DFT results

Pb4SSeTe2 (C2/m) by LDA => mean Pb-site bond distance (CN = 6) 3.076 Å